DFT results

TiWC2 (P63/mmc) was studied in DFT (r2SCAN), where its density equals 10.50 g/cm³, its energy above competing phases equals 9 meV/atom, its cohesive energy equals 7.57 eV/atom and its states at Fermi level equals 0.09 per eV per atom.